Relaxed structures from a DFT study of CF2 adsorbed on bare WC(0001), ending in W

They can include metastable forms and reference structures, such as a clean host or a free molecule. Learned potentials proposed many of the starting structures, and made any amorphous part.

A slab (C37F2W48), relaxed in r2SCAN+rVV10 with the first 36 atoms held:
87
Lattice="10.0706 0 0 -5.0353 8.7213 0 0 0 25" pbc="T T F"
W 0 0 5
W 5.035 0 5
W 2.518 1.454 5
W 7.553 1.454 5
W 0 2.907 5
W 5.035 2.907 5
W -2.518 4.361 5
W 2.518 4.361 5
W 0 5.814 5
W 5.035 5.814 5
W -2.518 7.268 5
W 2.518 7.268 5
C 1.679 0 6.416
C 6.714 0 6.416
C -0.839 1.454 6.416
C 4.196 1.454 6.416
C 1.679 2.907 6.416
C 6.714 2.907 6.416
C -0.839 4.361 6.416
C 4.196 4.361 6.416
C -3.357 5.814 6.416
C 1.679 5.814 6.416
C -0.839 7.268 6.416
C 4.196 7.268 6.416
W 0 0 7.833
W 5.035 0 7.833
W 2.518 1.454 7.833
W 7.553 1.454 7.833
W 0 2.907 7.833
W 5.035 2.907 7.833
W -2.518 4.361 7.833
W 2.518 4.361 7.833
W 0 5.814 7.833
W 5.035 5.814 7.833
W -2.518 7.268 7.833
W 2.518 7.268 7.833
C 1.679 0.001 9.25
C 6.713 0.004 9.25
C 6.714 5.812 9.249
C -0.838 7.268 9.247
C 4.197 7.269 9.248
C -0.839 1.456 9.254
C 4.199 1.458 9.251
C 1.679 2.908 9.252
C 6.711 2.908 9.264
C -0.839 4.36 9.254
C 4.199 4.357 9.251
C 1.679 5.814 9.25
W 0.001 0.003 10.667
W 5.031 0.002 10.667
W 2.522 1.456 10.668
W 7.549 1.454 10.683
W 0.003 2.908 10.675
W 5.042 2.907 10.692
W 2.522 4.359 10.668
W 7.549 4.36 10.684
W 0.001 5.812 10.667
W 5.032 5.813 10.667
W -2.519 7.269 10.661
W 2.516 7.267 10.66
C 1.683 0.004 12.09
C -0.825 1.456 12.106
C 4.207 1.47 12.11
C 1.678 2.905 12.1
C 4.206 4.344 12.109
C -0.825 4.355 12.106
C 1.683 5.808 12.09
C 6.687 5.837 12.067
C -0.837 7.276 12.092
C 4.197 7.256 12.091
C 1.652 8.696 12.066
C 6.7 2.906 12.156
W 2.51 1.44 13.448
W 2.508 4.37 13.447
W -2.518 7.274 13.44
W 2.514 7.264 13.439
W 5.049 8.695 13.449
W 7.617 1.384 13.485
W 0.012 2.906 13.483
W -2.454 4.429 13.486
W 0.016 5.835 13.45
W 5.031 5.83 13.451
W -0.006 8.705 13.452
W 4.984 2.908 13.633
C 7.79 2.905 14.84
F 5.019 2.904 15.522
F 7.864 2.908 16.17

A slab (C37F2W48), relaxed in r2SCAN+rVV10 with the first 36 atoms held:
87
Lattice="10.0706 0 0 -5.0353 8.7213 0 0 0 25" pbc="T T F"
W 0 0 5
W 5.035 0 5
W 2.518 1.454 5
W 7.553 1.454 5
W 0 2.907 5
W 5.035 2.907 5
W -2.518 4.361 5
W 2.518 4.361 5
W 0 5.814 5
W 5.035 5.814 5
W -2.518 7.268 5
W 2.518 7.268 5
C 1.679 0 6.416
C 6.714 0 6.416
C -0.839 1.454 6.416
C 4.196 1.454 6.416
C 1.679 2.907 6.416
C 6.714 2.907 6.416
C -0.839 4.361 6.416
C 4.196 4.361 6.416
C -3.357 5.814 6.416
C 1.679 5.814 6.416
C -0.839 7.268 6.416
C 4.196 7.268 6.416
W 0 0 7.833
W 5.035 0 7.833
W 2.518 1.454 7.833
W 7.553 1.454 7.833
W 0 2.907 7.833
W 5.035 2.907 7.833
W -2.518 4.361 7.833
W 2.518 4.361 7.833
W 0 5.814 7.833
W 5.035 5.814 7.833
W -2.518 7.268 7.833
W 2.518 7.268 7.833
C 1.679 0.001 9.25
C 6.713 0.004 9.25
C 6.714 5.812 9.249
C -0.838 7.268 9.248
C 4.197 7.269 9.248
C -0.839 1.456 9.254
C 4.199 1.458 9.251
C 1.679 2.908 9.252
C 6.711 2.908 9.264
C -0.839 4.36 9.254
C 4.199 4.357 9.251
C 1.679 5.814 9.25
W 0.001 0.003 10.667
W 5.031 0.002 10.667
W 2.522 1.456 10.668
W 7.549 1.454 10.683
W 0.003 2.908 10.675
W 5.042 2.907 10.692
W 2.522 4.359 10.668
W 7.549 4.36 10.684
W 0.001 5.812 10.667
W 5.032 5.813 10.667
W -2.519 7.269 10.661
W 2.516 7.267 10.66
C 1.683 0.004 12.09
C -0.825 1.456 12.106
C 4.207 1.47 12.11
C 1.678 2.905 12.1
C 4.206 4.344 12.109
C -0.825 4.356 12.106
C 1.684 5.809 12.09
C 6.687 5.837 12.067
C -0.837 7.276 12.092
C 4.197 7.256 12.091
C 1.652 8.696 12.066
C 6.7 2.906 12.156
W 2.51 1.44 13.448
W 2.508 4.37 13.447
W -2.518 7.274 13.44
W 2.514 7.264 13.439
W 5.049 8.695 13.449
W 7.617 1.384 13.485
W 0.012 2.906 13.483
W -2.454 4.429 13.486
W 0.017 5.835 13.45
W 5.031 5.83 13.451
W -0.005 8.705 13.452
W 4.984 2.908 13.633
C 7.792 2.905 14.84
F 5.022 2.904 15.522
F 7.866 2.908 16.17

A slab (C37F2W48), relaxed in r2SCAN+rVV10 with the first 36 atoms held:
87
Lattice="10.0706 0 0 -5.0353 8.7213 0 0 0 25" pbc="T T F"
W 0 0 5
W 5.035 0 5
W 2.518 1.454 5
W 7.553 1.454 5
W 0 2.907 5
W 5.035 2.907 5
W -2.518 4.361 5
W 2.518 4.361 5
W 0 5.814 5
W 5.035 5.814 5
W -2.518 7.268 5
W 2.518 7.268 5
C 1.679 0 6.416
C 6.714 0 6.416
C -0.839 1.454 6.416
C 4.196 1.454 6.416
C 1.679 2.907 6.416
C 6.714 2.907 6.416
C -0.839 4.361 6.416
C 4.196 4.361 6.416
C -3.357 5.814 6.416
C 1.679 5.814 6.416
C -0.839 7.268 6.416
C 4.196 7.268 6.416
W 0 0 7.833
W 5.035 0 7.833
W 2.518 1.454 7.833
W 7.553 1.454 7.833
W 0 2.907 7.833
W 5.035 2.907 7.833
W -2.518 4.361 7.833
W 2.518 4.361 7.833
W 0 5.814 7.833
W 5.035 5.814 7.833
W -2.518 7.268 7.833
W 2.518 7.268 7.833
C 4.195 7.27 9.25
C 6.715 0.005 9.254
C -0.839 1.455 9.262
C 4.197 1.454 9.25
C 1.676 2.909 9.252
C 6.715 2.907 9.254
C -0.839 4.359 9.26
C 4.195 4.361 9.253
C -3.356 5.813 9.253
C 1.676 5.814 9.252
C -0.839 7.265 9.253
C -3.359 8.719 9.252
W 0.001 0 10.678
W 2.521 1.451 10.664
W 7.55 1.456 10.685
W 0.003 2.906 10.685
W 5.035 2.91 10.664
W 2.513 4.36 10.667
W 7.55 4.361 10.679
W -0.002 5.812 10.673
W 5.031 5.817 10.664
W -2.517 7.265 10.668
W 2.515 7.266 10.668
W 0.002 8.72 10.662
C 1.687 0 12.089
C -0.832 1.451 12.129
C 4.196 1.451 12.101
C 1.696 2.896 12.087
C 6.705 2.927 12.105
C -0.849 4.36 12.126
C 4.194 4.361 12.094
C 1.675 5.812 12.11
C 6.708 5.814 12.106
C -0.838 7.263 12.102
C 4.186 7.265 12.094
C 1.673 8.701 12.085
W 2.524 1.458 13.443
W 5.034 2.911 13.447
W 5.034 5.821 13.443
W -0.008 8.704 13.445
W 7.501 1.436 13.506
W 0.06 2.889 13.509
W 2.545 4.354 13.451
W 7.494 4.38 13.475
W 0.006 5.84 13.469
W 2.497 7.245 13.45
W -2.53 7.295 13.452
W -5.023 8.699 13.488
C 9.137 1.467 14.76
F -0.862 4.399 14.862
F -0.845 1.494 16.113

A slab (C37F2W48), relaxed in r2SCAN+rVV10 with the first 36 atoms held:
87
Lattice="10.0706 0 0 -5.0353 8.7213 0 0 0 25" pbc="T T F"
W 0 0 5
W 5.035 0 5
W 2.518 1.454 5
W 7.553 1.454 5
W 0 2.907 5
W 5.035 2.907 5
W -2.518 4.361 5
W 2.518 4.361 5
W 0 5.814 5
W 5.035 5.814 5
W -2.518 7.268 5
W 2.518 7.268 5
C 1.679 0 6.416
C 6.714 0 6.416
C -0.839 1.454 6.416
C 4.196 1.454 6.416
C 1.679 2.907 6.416
C 6.714 2.907 6.416
C -0.839 4.361 6.416
C 4.196 4.361 6.416
C -3.357 5.814 6.416
C 1.679 5.814 6.416
C -0.839 7.268 6.416
C 4.196 7.268 6.416
W 0 0 7.833
W 5.035 0 7.833
W 2.518 1.454 7.833
W 7.553 1.454 7.833
W 0 2.907 7.833
W 5.035 2.907 7.833
W -2.518 4.361 7.833
W 2.518 4.361 7.833
W 0 5.814 7.833
W 5.035 5.814 7.833
W -2.518 7.268 7.833
W 2.518 7.268 7.833
C -0.84 1.455 9.25
C 1.678 2.907 9.248
C 1.676 5.817 9.249
C 4.196 7.267 9.248
C -3.354 8.72 9.249
C 6.709 0 9.252
C 4.199 1.45 9.252
C 6.714 2.907 9.253
C -0.84 4.362 9.254
C 4.198 4.361 9.25
C -3.356 5.814 9.254
C -0.838 7.271 9.264
W 0 0.003 10.66
W 2.521 1.456 10.667
W 7.549 1.452 10.668
W -0.003 2.908 10.667
W 5.035 2.903 10.668
W 2.52 4.362 10.66
W 7.551 4.358 10.675
W 0.001 5.818 10.683
W 5.037 5.812 10.667
W -2.515 7.271 10.683
W 2.518 7.272 10.667
W -0.003 8.716 10.692
C 1.669 0.032 12.065
C 4.204 1.434 12.11
C 9.223 1.449 12.09
C 1.685 2.901 12.092
C 6.712 2.905 12.1
C -0.851 4.349 12.107
C 4.197 4.351 12.09
C 1.711 5.822 12.065
C 6.709 5.799 12.107
C 4.187 7.271 12.092
C 1.657 8.719 12.11
C -0.834 7.277 12.155
W 10.068 0.003 13.44
W 7.566 1.455 13.447
W 5.03 2.919 13.447
W 2.522 4.36 13.44
W 2.506 1.465 13.451
W 0.01 2.879 13.45
W 7.546 4.348 13.484
W 0.029 5.723 13.485
W 5.006 5.809 13.45
W -2.611 7.247 13.485
W 2.533 7.263 13.451
W 5.059 0.041 13.635
C -1.382 6.328 14.838
F 5.041 0.008 15.524
F -1.423 6.257 16.168

A slab (C37F2W48), relaxed in rev-vdW-DF2 with the first 36 atoms held:
87
Lattice="10.1008 0 0 -5.0504 8.7475 0 0 0 25.075" pbc="T T F"
W 0 0 5.015
W 5.05 0 5.015
W 2.526 1.458 5.015
W 7.576 1.458 5.015
W 0 2.916 5.015
W 5.05 2.916 5.015
W -2.526 4.374 5.015
W 2.526 4.374 5.015
W 0 5.831 5.015
W 5.05 5.831 5.015
W -2.526 7.29 5.015
W 2.526 7.29 5.015
C 1.684 0 6.435
C 6.734 0 6.435
C -0.842 1.458 6.435
C 4.209 1.458 6.435
C 1.684 2.916 6.435
C 6.734 2.916 6.435
C -0.841 4.374 6.435
C 4.209 4.374 6.435
C -3.367 5.831 6.435
C 1.684 5.831 6.435
C -0.842 7.29 6.435
C 4.209 7.29 6.435
W 0 0 7.856
W 5.05 0 7.856
W 2.526 1.458 7.856
W 7.576 1.458 7.856
W 0 2.916 7.856
W 5.05 2.916 7.856
W -2.526 4.374 7.856
W 2.526 4.374 7.856
W 0 5.831 7.856
W 5.05 5.831 7.856
W -2.526 7.29 7.856
W 2.526 7.29 7.856
C 1.686 0 9.28
C 6.735 0.001 9.28
C -0.842 1.458 9.28
C 4.209 1.458 9.279
C 1.683 2.917 9.28
C 6.734 2.918 9.281
C -0.842 4.376 9.278
C 4.21 4.375 9.281
C -3.367 5.832 9.285
C 1.684 5.831 9.28
C -0.843 7.291 9.28
C 4.211 7.29 9.278
W 2.525 1.458 10.7
W 7.575 1.46 10.703
W -0.003 2.918 10.701
W 5.051 2.917 10.703
W 2.527 4.374 10.703
W 7.573 4.375 10.707
W -0.002 5.83 10.703
W 5.053 5.83 10.707
W -2.523 7.294 10.71
W 2.528 7.288 10.701
W 0.001 8.746 10.7
W 5.051 8.744 10.703
C 1.671 0.001 12.131
C 4.207 1.455 12.135
C 9.255 1.456 12.137
C 1.68 2.915 12.137
C 6.738 2.926 12.145
C -0.848 4.373 12.141
C 4.216 4.382 12.145
C 1.684 5.828 12.137
C -0.835 7.279 12.131
C 4.21 7.283 12.141
C 1.683 8.744 12.137
C 6.73 5.826 12.156
W 10.084 0.022 13.493
W 2.521 1.452 13.495
W 7.566 1.453 13.496
W -0.002 2.922 13.492
W 5.039 2.897 13.497
W 2.525 4.364 13.496
W 7.562 4.351 13.534
W 0.027 5.828 13.493
W 5.038 5.809 13.534
W 2.531 7.291 13.492
W -0.003 8.742 13.495
W -2.499 7.335 13.558
C -3.264 6.012 15.002
F -2.552 5.025 15.798
F 5.625 6.136 15.798

A slab (C37F2W48), relaxed in vdW-DF2 with the first 36 atoms held:
87
Lattice="10.3133 0 0 -5.1566 8.9315 0 0 0 25.6025" pbc="T T F"
W 0 0 5.12
W 5.156 0 5.12
W 2.579 1.489 5.12
W 7.735 1.489 5.12
W 0 2.977 5.12
W 5.156 2.977 5.12
W -2.579 4.466 5.12
W 2.579 4.466 5.12
W 0 5.954 5.12
W 5.156 5.954 5.12
W -2.579 7.443 5.12
W 2.579 7.443 5.12
C 1.719 0 6.571
C 6.876 0 6.571
C -0.859 1.489 6.571
C 4.297 1.489 6.571
C 1.719 2.977 6.571
C 6.876 2.977 6.571
C -0.859 4.466 6.571
C 4.297 4.466 6.571
C -3.438 5.954 6.571
C 1.72 5.954 6.571
C -0.859 7.443 6.571
C 4.297 7.443 6.571
W 0 0 8.022
W 5.156 0 8.022
W 2.579 1.489 8.022
W 7.735 1.489 8.022
W 0 2.977 8.022
W 5.156 2.977 8.022
W -2.579 4.466 8.022
W 2.579 4.466 8.022
W 0 5.954 8.022
W 5.156 5.954 8.022
W -2.579 7.443 8.022
W 2.579 7.443 8.022
C 1.721 0 9.473
C 6.876 0.001 9.472
C -0.86 1.488 9.473
C 4.297 1.489 9.472
C 1.719 2.978 9.472
C 6.876 2.98 9.474
C -0.86 4.468 9.471
C 4.299 4.467 9.474
C -3.438 5.954 9.478
C 1.719 5.954 9.473
C -0.861 7.444 9.473
C 4.3 7.443 9.471
W 5.157 -0.001 10.92
W 2.578 1.489 10.92
W 7.735 1.49 10.922
W -0.003 2.979 10.921
W 5.157 2.978 10.923
W 2.58 4.466 10.922
W 7.732 4.466 10.929
W -0.003 5.953 10.923
W 5.159 5.952 10.929
W -2.576 7.447 10.932
W 2.58 7.441 10.921
W 5.158 8.928 10.923
C 1.708 -0.001 12.378
C 4.296 1.486 12.382
C 9.45 1.486 12.384
C 1.716 2.976 12.385
C 6.88 2.987 12.393
C -0.866 4.463 12.389
C 4.303 4.475 12.393
C 6.87 5.946 12.406
C 1.718 5.95 12.384
C -0.855 7.433 12.378
C 4.298 7.435 12.389
C 1.719 8.928 12.385
W 10.292 0.028 13.768
W 2.574 1.482 13.77
W 7.724 1.482 13.771
W -0.002 2.986 13.767
W 5.144 2.955 13.773
W 7.721 4.436 13.811
W 2.578 4.454 13.771
W 5.138 5.927 13.811
W 0.035 5.95 13.768
W 2.586 7.445 13.767
W -2.548 7.495 13.844
W -0.004 8.925 13.77
C -3.324 6.154 15.307
F -2.594 5.154 16.137
F 5.757 6.287 16.137

A slab (C37F2W48), relaxed in rev-vdW-DF2 with the first 36 atoms held:
87
Lattice="10.1008 0 0 -5.0504 8.7475 0 0 0 25.075" pbc="T T F"
W 0 0 5.015
W 5.05 0 5.015
W 2.526 1.458 5.015
W 7.576 1.458 5.015
W 0 2.916 5.015
W 5.05 2.916 5.015
W -2.526 4.374 5.015
W 2.526 4.374 5.015
W 0 5.831 5.015
W 5.05 5.831 5.015
W -2.526 7.29 5.015
W 2.526 7.29 5.015
C 1.684 0 6.435
C 6.734 0 6.435
C -0.842 1.458 6.435
C 4.209 1.458 6.435
C 1.684 2.916 6.435
C 6.734 2.916 6.435
C -0.841 4.374 6.435
C 4.209 4.374 6.435
C -3.367 5.831 6.435
C 1.684 5.831 6.435
C -0.842 7.29 6.435
C 4.209 7.29 6.435
W 0 0 7.856
W 5.05 0 7.856
W 2.526 1.458 7.856
W 7.576 1.458 7.856
W 0 2.916 7.856
W 5.05 2.916 7.856
W -2.526 4.374 7.856
W 2.526 4.374 7.856
W 0 5.831 7.856
W 5.05 5.831 7.856
W -2.526 7.29 7.856
W 2.526 7.29 7.856
C 6.735 0.005 9.28
C -0.841 1.46 9.289
C 4.21 1.458 9.278
C 1.681 2.918 9.279
C 6.736 2.916 9.28
C -0.841 4.373 9.286
C 4.207 4.374 9.28
C -3.365 5.831 9.28
C 1.681 5.832 9.28
C -0.841 7.288 9.28
C 4.209 7.292 9.277
C -3.369 8.746 9.279
W 0.001 0 10.711
W 5.053 0 10.695
W 2.529 1.456 10.697
W 7.574 1.461 10.716
W 0.003 2.917 10.717
W 5.051 2.919 10.697
W 2.521 4.373 10.7
W 7.573 4.375 10.71
W -0.002 5.831 10.705
W 5.047 5.835 10.696
W -2.524 7.289 10.701
W 2.523 7.288 10.7
C 1.692 0.004 12.126
C 4.211 1.457 12.138
C 1.698 2.905 12.125
C 6.73 2.934 12.141
C 4.208 4.374 12.13
C 1.679 5.83 12.146
C 6.729 5.833 12.142
C -0.84 7.286 12.138
C 4.197 7.286 12.128
C 1.681 8.73 12.123
C -0.835 1.458 12.165
C -0.853 4.375 12.159
W 7.529 1.442 13.541
W 2.539 1.465 13.485
W 0.052 2.904 13.547
W 5.054 2.92 13.487
W 2.552 4.366 13.491
W 7.519 4.397 13.514
W 5.049 5.838 13.483
W 0.007 5.86 13.509
W -2.538 7.321 13.492
W 2.507 7.265 13.489
W -0.004 8.731 13.485
W 5.059 8.722 13.528
C 9.198 1.457 14.801
F -0.863 4.423 14.926
F -0.84 1.476 16.169

A slab (C37F2W48), relaxed in vdW-DF2 with the first 36 atoms held:
87
Lattice="10.3133 0 0 -5.1566 8.9315 0 0 0 25.6025" pbc="T T F"
W 0 0 5.12
W 5.156 0 5.12
W 2.579 1.489 5.12
W 7.735 1.489 5.12
W 0 2.977 5.12
W 5.156 2.977 5.12
W -2.579 4.466 5.12
W 2.579 4.466 5.12
W 0 5.954 5.12
W 5.156 5.954 5.12
W -2.579 7.443 5.12
W 2.579 7.443 5.12
C 1.719 0 6.571
C 6.876 0 6.571
C -0.859 1.489 6.571
C 4.297 1.489 6.571
C 1.719 2.977 6.571
C 6.876 2.977 6.571
C -0.859 4.466 6.571
C 4.297 4.466 6.571
C -3.438 5.954 6.571
C 1.72 5.954 6.571
C -0.859 7.443 6.571
C 4.297 7.443 6.571
W 0 0 8.022
W 5.156 0 8.022
W 2.579 1.489 8.022
W 7.735 1.489 8.022
W 0 2.977 8.022
W 5.156 2.977 8.022
W -2.579 4.466 8.022
W 2.579 4.466 8.022
W 0 5.954 8.022
W 5.156 5.954 8.022
W -2.579 7.443 8.022
W 2.579 7.443 8.022
C 6.877 0.005 9.473
C -0.859 1.49 9.483
C 4.298 1.489 9.47
C 1.716 2.979 9.472
C 6.878 2.978 9.474
C -0.859 4.465 9.481
C 4.296 4.466 9.473
C -3.436 5.953 9.474
C 1.716 5.955 9.473
C -0.859 7.441 9.473
C 4.297 7.445 9.469
C -3.439 8.929 9.471
W 5.16 0 10.915
W 2.582 1.486 10.917
W 7.733 1.492 10.939
W 0.003 2.978 10.94
W 5.157 2.981 10.916
W 2.573 4.465 10.919
W 7.733 4.466 10.933
W -0.002 5.953 10.926
W 5.152 5.957 10.915
W -2.576 7.441 10.92
W 2.576 7.443 10.921
W -5.155 8.93 10.931
C 1.728 0.001 12.372
C -0.848 1.487 12.414
C 4.3 1.487 12.385
C 1.734 2.965 12.371
C 6.87 2.997 12.392
C -0.869 4.466 12.416
C 4.294 4.466 12.378
C 1.713 5.954 12.395
C 6.869 5.954 12.39
C -0.855 7.439 12.387
C 4.287 7.44 12.375
C 1.717 8.916 12.37
W 2.596 1.495 13.758
W 7.685 1.47 13.826
W 0.065 2.955 13.832
W 5.158 2.981 13.762
W 2.607 4.457 13.767
W 7.662 4.495 13.794
W 0.01 5.99 13.787
W 5.153 5.963 13.758
W 2.556 7.412 13.764
W -2.592 7.479 13.767
W -0.004 8.915 13.759
W 5.167 8.902 13.808
C 9.384 1.485 15.087
F -0.891 4.525 15.235
F -0.861 1.501 16.487
